| formula | space group | system | theory | remark | result |
|---|---|---|---|---|---|
| rhombohedral Bi1 Li2 Nb1 O6 | #146 | +2.4% (0001) biaxial strain | PBEsol | - | out-of-plane strain normal to (0001) -0.232 % |
| tetragonal Mg1 O2 Sn1 | #99 | - | LDA | - | computed band gap Eg 1.37 eV |
| monoclinic zirconium disulfide | #14 | -1.6% (010) biaxial strain | PBEsol | - | effective mass of electrons 0.60 m_0 |
| Al2AsSb | R3m | - | PET-MAD-S 1.6 (machine-learned potential) | - | cell volume per atom 26.2 A^3/atom |
| trigonal As1 Br1 Mn1 Zn1 | #156 | pressure: 4 GPa | PBEsol | - | cell volume per atom 18.6 A^3/atom |
| monoclinic C1 Ge7 | #12 | +0.75% (001) biaxial strain | PBEsol | - | cell volume per atom 20.1 A^3/atom |
| As1 Pb1 Se1 | - | free-standing 2D crystal | HSE06@PBE | - | computed band gap Eg 1.32 eV |
| tetragonal silicon disulfide | - | -0.75% (001) biaxial strain | PBEsol0 | - | computed band gap Eg 4.35 eV |
| hexagonal Nb1 Se4 W1 | #187 | +2.4% (0001) biaxial strain | LDA | - | density of states within about 0.2 eV of the Fermi energy 0.482 states/eV per atom |
| trigonal ordered In0.5Ga0.5N | #156 | - | PBEsol | - | lowest ω_opt(Γ) (< 0 if imaginary) 104.9 1/cm |
| cubic Ag1 Mo1 | #221 | - | LDA | doubtful | mean magnitude of the group velocity on the Fermi surface 4.170 10⁵ m/s |
| hexagonal Co6 Ge6 Ti1 | #191 | -4.5% (0001) biaxial strain | MACE-MPA-0 (machine-learned potential) | - | strain energy Es 68.08 meV atom⁻¹; average of the two in-plane principal stresses (tension taken as positive) -19.88 GPa |